Formula; Space group; Case; Theory; Largest local d moment surviving at long times in the paramagnet [Bohr magnetons]; Largest instantaneous d-electron local moment [Bohr magnetons]; Quasiparticle mass renormalization
AlCu2Ti; P4/mmm; P4/mmm order with 67% unlike pairs; PBEsol+DMFT; 0.311; 1.704; 1.210
Ni7W; P-6m2; -3% uniaxial strain along [1-100]; PBEsol+DMFT; 0.283; 1.044; 1.621